First-principles data

Task: estimate the rVV10 result for Ti2Br5F (Amm2).
Answer: cell volume per atom 27 A^3/atom

Q: What does HSE12 give for BAsH5Br (Cmc2_1, orthorhombic)?
A: The theoretical lowest direct bandgap is 6.433 eV and the median ħω of optical transitions is 10.12 eV.